Calculations on gaseous SiMe(OH) (name: hydroxo(methyl)silicon) with ωB97M-V//ωB97X-D3(BJ) (remark: not checked against measurements; more diffuse functions might bind the anion more; the ion is at best metastable) yield an adiabatic electron affinity of -0.07 eV and a vertical detachment energy of the anion of 0.02 eV.
Calculations on a surface Ti atom (bonded to 6 Si, and to O and N of the adsorbate; 0.1 Å above the adsorbate-free surface's top heavy atom) beside intact adsorbed NO on clean C54-TiSi<sub>2</sub>(001) slab (surface coverage 0.64 nm⁻²) with RPBE ΔSCF on r²SCAN+rVV10 geometries (remark: its lab check passed, but had no case like this; the thin slab distorts; the surface is metastable, as it has a lower form; at best metastable, as a reacted form is lower) yield an E<sub>B</sub>(Ti 2p3/2) − E<sub>B</sub>(substrate Ti 2p3/2) of 0.79 eV.
With ωB97X-D3(BJ), we obtain for the pre-reaction adduct of MoOF<sub>4</sub> with the OSiH<sub>2</sub>OSiH<sub>2</sub>OSiH<sub>2</sub> ring en route to MoO(OSiH<sub>2</sub>OSiH<sub>2</sub>OSiH<sub>2</sub>F)F<sub>3</sub> in the gas phase (singlet; second reactant: a molecular model of a siloxane ring of three Si; surface modeled: silica) a r(Mo–F) of the scissile bond of 1.85 Å, a Mayer bond index of the Mo-F bond that the reaction cleaves of 0.86, a r(Si–O) of the scissile bond of 1.68 Å, a Mayer bond index of the Si-O bond that the reaction cleaves of 0.90, a Mo–O separation for the bond created by the reaction of 2.42 Å and a Mo-O MBO (bond formed on reaction) of 0.21.
Calculations on interstitial palladium within the layer of free-standing single-layer 2H-WSe<sub>2</sub> with HSE06 (remark: the same atoms are lower as another defect; a hybrid suits the metal reservoir poorly; not checked against measurements) yield a defect formation energy in the neutral charge state, with the Pd chemical potential set by fcc Pd of 5.33 eV.
Calculations on the gas-phase dissociation Al(GeH3)Cl2 → Al(GeH3)Cl + Cl with PBE0-D3(BJ)//ωB97X-D3(BJ) (remark: not checked against measurements) yield a D_0 of 4.85 eV.
With RPBE, we obtain for a single Au adatom on bare TiN(100) (remark: the same calculation in r2SCAN+rVV10 missed its lab check on barriers; the program warned about an electronic state) a hopping barrier along the easiest diffusion direction of 0.105 eV.
With r²SCAN-D4//ωB97X-D3(BJ), we obtain for the gas-phase dissociative ionization e⁻ + InMe(O2CH) → InMe⁺ + O2CH + 2 e⁻ (remark: not checked against measurements) a thermodynamic energy threshold E<sub>thr</sub> at 0 K of 10.20 eV.
With rev-vdW-DF2, we obtain for Rh(CH2CHCCH2)Cp adsorbed on Rh(211) (remark: this method missed its lab check) a ΔE<sub>f</sub> (vs. Rh(s), CH<sub>4</sub>(g), H<sub>2</sub>(g)) of 6.85 eV.
Calculations on the Ni-rich antiphase boundary on (1 1 1) with displacement vector 1/2[1 0 0] in fluorite NiSi2 with RPBE (remark: not checked against measurements) yield an areal energy of the APB, μ_Si equal to the energy per atom of elemental Si of 1.194 J/m2.
With HSE06 on r²SCAN geometries, we obtain for an In atom (bonded to 5 O; 2.18 Å from the defect) at an O vacancy holding one H (charge +1; as H on metal; the missing O was bonded to 2 In, 1 Ga and 1 Zn; nearest metals Ga at 1.6 Å, Zn at 2.0 Å, In at 2.2 Å, In at 2.6 Å and Zn at 3.3 Å) in InGaZnO<sub>4</sub> (amorphous, quench rate = 3 K/ps) (remark: such values missed their lab check, which had only other elements; a learned potential made the glass) a quadrupole coupling constant C_Q of ¹¹⁵In of 224 MHz.
With LAK on r²SCAN geometries, we obtain for an In atom (neighbours O at 2.04, 2.11, 2.11, 2.18 and 2.20 Å; nearest metal Zn at 2.97 Å; 4.32 Å from the defect) at an O vacancy (charge +1; the missing O was bonded to 1 In, 1 Ga and 2 Zn; nearest metals Ga at 1.6 Å, Zn at 1.9 Å, Zn at 2.3 Å, In at 2.7 Å and Ga at 3.5 Å) in non-crystalline In–Ga–Zn oxide with [In]:[Ga]:[Zn] = 1:3:2 (remark: not checked against measurements; a learned potential made the glass; the isotropic part lacks core polarization; this form is never the stable one in HSE06) an isotropic hyperfine constant A<sub>iso</sub> of ¹¹⁵In of 58.3 MHz, a principal value of A(¹¹⁵In) with the smallest magnitude of 54.6 MHz, a ¹¹⁵In HFCC (intermediate-magnitude principal component) of 55.6 MHz and a principal hyperfine parameter A<sub>ii</sub> of ¹¹⁵In (largest in magnitude) of 64.6 MHz.
Calculations on HfBr<sub>4</sub> on the 2×1 Si(100) surface, each dimer half OH- and half H-terminated, with the OH ends all on one side of the row (not dissociated, surface concentration 0.85E14 cm-2) with r²SCAN+rVV10 yield a net Bader charge of the adsorbate of -0.03 e and a change in vacuum level on adsorption of 0.88 eV.
With r2SCAN, we obtain for wurtzite GaN with Sc on 25% of the cation sites ((0001) film at -2% biaxial strain, one quasi-random Ga36Sc12N48 cell, uniform polarization reversal through the layered hexagonal structure) (remark: not checked against measurements) a polarization switching barrier of 498.7 meV per formula unit and a total energy change on polarization reversal with the dopant configuration frozen of 1.6 meV per formula unit.
Calculations on zinc blende GaN with Nd on 8.33% of the cation sites (stress-free, one quasi-random Ga44Nd4N48 cell) with r²SCAN+rVV10 yield a crystal volume per cation-sublattice site of 23.81 Å^3.
Calculations on selenium on the nitrogen site in α-Si<sub>3</sub>N<sub>4</sub> (Wyckoff position 6c, coordinated by 3 Si at an average distance of 1.73 Å) with DD-RSH-CAM (remark: this method missed its lab check) yield a most positive thermodynamically stable charge state of 1 e.
Calculations on the gas-phase dissociation GeMe2(CF3)⁻ → GeMe(CF3)⁻ + CH3 with ωB97M-V//ωB97X-D3(BJ) (remark: not checked against measurements) yield a dissociation energy at 0 K of 2.74 eV.
Calculations on perovskite SrTiO<sub>3</sub> with 1 Sr replaced by La and 1 Ti by Al in a supercell of 4 formula units ((001) film, +2% biaxial misfit strain, most stable of the configurations tested, P1 phase, pseudocubic frame with a ≤ b, mechanically clamped single domain at 0 K) with PBEsol (remark: the same calculation in r2SCAN+rVV10 missed its lab check; functionals disagree on how polar it is; for one orientation of the dopants; the cell is polar, so this may be a frozen ferroelectric's response; r2SCAN+rVV10 missed a lab check of how strain shifts anatase's soft mode; omits the quantum motion that keeps real SrTiO3 non-polar) yield a field-induced polarization perpendicular to the film at 1 MV/cm, for the softer field polarity of 4.87 μC cm⁻² and an ESD (1 MV/cm, field normal to film, softer sense) of 2.44 J/cm³.
With r2SCAN, we obtain for an In atom (neighbours O at 2.11, 2.11, 2.13, 2.13 and 2.18 Å; nearest metal Zn at 3.00 Å; 3.53 Å from the defect) at interstitial H (charge 0; as H on metal; nearest metals Zn at 1.7 Å, Zn at 2.1 Å, Zn at 2.5 Å, Zn at 2.8 Å and Zn at 3.1 Å) in a-InZnO (In:Zn = 1:3) (remark: a learned potential made the glass; the structure isn't a minimum in HSE06; this form is never the stable one in HSE06) a s contribution to the local spin moment in the PAW sphere of -0.001 electrons, a spin-up minus spin-down p occupancy of the atom's PAW sphere of -0.001 electrons and a d contribution to the atomic spin moment inside the PAW sphere of 0.001 electrons.
With r²SCAN-D4//ωB97X-D3(BJ), we obtain for the gas-phase dissociative electron attachment e⁻ + tfac → CH3C(O)CHCCF3 + O⁻ (parent molecule: the neutral radical of the trifluoroacetylacetonato ligand) (remark: not checked against measurements) a thermodynamic energy threshold E<sub>thr</sub> at 0 K of 4.00 eV.
Calculations on the isolated neutral Sc–Te diatomic system (lowest electronic state found, relative to the separated-atom limit) with scalar-relativistic MP2 (remark: not checked against measurements) yield an interatomic potential energy U(r) at r = 0.6 Å of 1051.4 eV, an interatomic potential energy U(r) at r = 0.7 Å of 619.9 eV, an interatomic potential energy U(r) at r = 0.8 Å of 391.5 eV, an interatomic potential energy U(r) at r = 0.9 Å of 259.3 eV, an interatomic potential energy U(r) at r = 1 Å of 176.1 eV and an interatomic potential energy U(r) at r = 1.1 Å of 120.0 eV.
Calculations on gaseous GaHBr (name: bromohydridogallium) with r²SCAN-D4//ωB97X-D3(BJ) (remark: not checked against measurements) yield a first vertical ionization energy of 8.58 eV, an IP_ad of 7.53 eV, a vertical electron affinity (VEA) of 1.39 eV, an adiabatic electron affinity of 1.93 eV and a vertical detachment energy of the anion of 2.33 eV.
With ωB97X-D3(BJ), we obtain for gaseous SiF3(NMe2) (name: (dimethylamino)trifluorosilane) a net Hirshfeld charge on the Si atom of 0.60 e, a Hirshfeld atomic charge of each F of -0.19 e and a dimethylamido ligand charge (Hirshfeld) of -0.02 e.
Calculations on an O atom (bonded to 2 In, 1 Ga and 1 Zn; 2.78 Å from the defect) at an O vacancy holding two H (charge +2; as one H on metal and a hydroxyl; the missing O was bonded to 3 In and 1 Zn; nearest metals In at 1.9 Å, In at 2.3 Å, Zn at 2.6 Å, In at 2.8 Å and In at 3.4 Å) in amorphous In-Ga-Zn oxide (In:Ga:Zn = 10:1:1) with r2SCAN (remark: such values missed their lab check; a learned potential made the glass) yield a ¹⁷O quadrupole coupling C_Q (eQV_zz/h) of -3.16 MHz and a quadrupolar asymmetry parameter η<sub>Q</sub> of 0.82.
Calculations on substitutional Cl at the Ru site 4.2 Å below the Al/Ru-terminated RuAl(110) surface with BEEF-vdW on rescaled rev-vdW-DF2 geometries (remark: the same calculation in rev-vdW-DF2 missed its lab check on pure metals) yield a substitution energy of Cl for Ru (Cl referenced to gas-phase HCl minus ½ H<sub>2</sub>, Ru to solid Ru) of 3.60 eV.